{"compound": "trigonal Hf3NbAl2C2", "space_group": "P3m1", "system": "(11-20)-oriented surface, 4.8 Å thin film", "method": "HISS", "E_vac − E_F [eV]": 3.7}
{"compound": "monoclinic Co3PtPd2", "space_group": "C2/m", "system": "(100)-oriented surface, 10.9 Å thin film", "method": "GGA-PBEsol", "E_vac − E_F [eV]": 4.9}
{"compound": "orthorhombic Hf2CuSi4", "space_group": "Cmcm", "system": "(001)-oriented surface, 3.6 Å thin film", "method": "HSE06", "E_vac − E_F [eV]": 4.5}
{"compound": "ScPtAgZn", "system": "(110) thin film, with a thickness of about 9 Å", "method": "r²SCAN", "E_vac − E_F [eV]": 4.1}
{"compound": "orthorhombic LaYbO3", "space_group": "Pnma", "system": "(100)-oriented surface, 12.0 Å thin film", "method": "GGA-PBEsol", "E_vac − E_F [eV]": 4.7}
{"compound": "tetragonal SrCo2PAs", "space_group": "I4mm", "system": "(100)-oriented surface, 7.6 Å thin film", "method": "GGA-PBEsol", "E_vac − E_F [eV]": 4.0}
{"compound": "Ca2Au2Cu", "space_group": "Immm", "system": "(100) surface, 6.3 Å film", "method": "GGA-PBEsol", "E_vac − E_F [eV]": 3.5}
{"compound": "hexagonal Ta4C2SbAs", "space_group": "P-6m2", "system": "(11-20)-oriented surface, 8.3 Å thin film", "method": "GGA-PBEsol", "E_vac − E_F [eV]": 4.3}